GaAs0.125P0.4375Sb0.4375/GaP0.75Sb0.25, coherently strained to (001)-oriented Al0.3125Ga0.6875As / HSE06+SOC (remark: the electron barrier from the first layer into the second and hole barrier from the first layer into the second missed their lab checks) / conduction band offset ΔEc (positive if lower in the first layer): -0.025 eV